Within PET-OMAD-S (machine-learned potential), Ta₂BP(112̄0) [P6₃/mmc] (6.6 Å thick film) is found to have a γ_surf of 3.11 J/m².
Within rMS-RPBEl, a neutral zinc vacancy (site 1 of 3) in Zn₄PdPt₃Ba₂ [P4̄m2] (30-atom supercell, referenced to the pure elements) (remark: doubtful: it includes the strain energy of another functional's geometry) is found to have a ΔEf of 1.35 eV.
Within r2SCAN+D3(BJ)-ATM, GaTi₃C [Cmcm] is found to have a density of states N(E) averaged over approximately EF ± 0.4 eV of 0.609 states/eV per atom.
Zn substituting for Al in NbCo4Al [F-43m] (1 in 4) was studied in PET-OMat-S (machine-learned potential), where its substitution energy equals 0.79 eV.
B2AsP [P-4m2] was studied in r2SCANh, where its onset of the high-absorption region (α ≥ 10/μm) equals 4.098 eV, its spectral reflectance at 589 nm equals 25.82 %, its index of refraction at 589 nm equals 3.066, its extinction coefficient at 589 nm equals 0.007, its index of refraction at 193 nm equals 5.171 and its extinction coefficient at 193 nm equals 2.914.
RhLiKF₆(112̄0) [P312] (7.8 Å thick film) was studied in DFT-r2SCAN, where its γ_surf equals 0.87 J/m².
Within PET-OMAD-S (machine-learned potential), Zn₃HgSe₄ [P3m1] is found to have a single-crystal elastic constant C44 of 19.60 GPa, a Voigt-Reuss-Hill Poisson ratio ν_VRH of 0.325, a longitudinal sound speed in the polycrystalline material of 3.757 km s⁻¹, a polycrystalline transverse sound velocity of 1.912 km s⁻¹ and a Debye temperature derived from elastic moduli of 221.6 K.
Neutral interstitial hydrogen in InAs [P4₂/mnm] (calculated in a cell of 32 atoms) was studied in DFT-PBEsol, where its computed electronic gap between occupied and empty levels equals 0.000 eV.
Within DFT-HSE06, Sc8C2N3 [C2/m] (remark: doubtful: the average over energy may be far from the value at the Fermi level itself, and can even change the other way) is found to have a density of states N(E) averaged over approximately EF ± 0.4 eV of 0.279 states/eV per atom.
Bi₂Rh₇NiMg₁₀ [Imm2] (intermediate pair) was studied in r2SCAN+SOC (remark: doubtful: it includes the strain energy of another functional's geometry), where its pair interaction energy E_int (negative values indicate attraction) equals -0.012 eV.
Within HSE03, PdRhSc₂ [P4/mmm] is found to have a density of states N(E) averaged over approximately EF ± 0.4 eV of 0.482 states/eV per atom.
L12 MnPt3 [Pm-3m] was studied in DFT-PBEsol, where its magnetic moment equals 1.04 μB per atom. As measured, MnPt3 (Pm-3m) has a saturation moment per atom of 1.03 μB (Cu3Au type, 77 K).
Zr₆C₃N₂(110) [C2/m] (14.1 Å thick film) was studied in DFT (LDA) (remark: doubtful: it includes the strain energy of another functional's geometry), where its γ_surf equals 2.72 J/m².
A cobalt substitutional on platinum in PtRh₂Mg₅ [Pbam] (1 out of 4) was studied in DFT-r2SCAN, where its substitution energy equals 2.80 eV.
Within DFT-r2SCAN, a tin substitutional on silicon (3-fold site) in Yb₃Si₅ [P31m] (1 out of 15) (remark: doubtful) is found to have a density of states N(E) averaged over approximately EF ± 0.4 eV of 3.319 states/eV per atom.
Co₂WTiSi₄ [P2/m] was studied in PET-OMat-S (machine-learned potential), where its cell volume per atom equals 13.2 Å^3/atom.
Within rVV10, Co substituting for Si in Zr2Si [I4/mcm] (1 in 8) (remark: doubtful: it includes the strain energy of another functional's geometry) is found to have a substitution energy of 1.86 eV.
A neutral Ag-on-Al antisite (site 2 of 3) in Ba2Ag3Al4Sn [P-4m2] (30-atom cell, from the pure elements) was studied in DFT-HSE06 (remark: doubtful: it includes the strain energy of another functional's geometry), where its ΔEf equals 0.17 eV.
Within vdW-DF-cx, Sr7CaNi4 [P1] (remark: doubtful: it includes the strain energy of another functional's geometry) is found to have a mixing enthalpy with respect to C2/m Ca₂Ni and C2/m Sr₂Ni of 0.925 meV/atom.
A nickel substitutional on chromium (site 1 of 3) in Ti₂HfCr₃N₆ [P3m1] (1 out of 12) was studied in DFT-r2SCAN, where its lattice parameter a equals 3.034 Å, its c-axis length equals 14.48 Å, its avg. dopant–NN distance (6 neighbors) equals 2.144 Å and its ΔV/V (per-atom volumes) equals 0.159 %.
Within DFT-PBEsol, Ga₄Ni₆WMo [I4/mmm] is found to have an enthalpy of formation of -0.28 eV atom⁻¹.
Cd₂Mg₂RbKCs₂Sb₄ [Fmm2] was studied in BEEF-vdW, where its enthalpy of formation equals -0.48 eV atom⁻¹.
LaBaSi₂(100) [Cmcm] (4.6 Å thick film) was studied in DFT-PBEsol, where its γ_surf equals 0.97 J/m².
Within HSE06@PBE, CdZn₂O₃(110) [Cmc2₁] (10.1 Å thick film) is found to have an ionization energy of 7.08 eV.